Crystal, Case, Functional, Remark, Thermodynamic transition level ε(+2/0) relative to the valence band maximum of amorphous InGaZnO₄ [eV]
an O vacancy with added S near the interface of amorphous SiO2 on amorphous InGaZnO4, 0.7 Å into the amorphous InGaZnO4 from interface 2, r2SCAN meta-GGA, one site in one model; the glass itself may hold the carrier; the same calculation in HSE06 missed its lab check, 0.96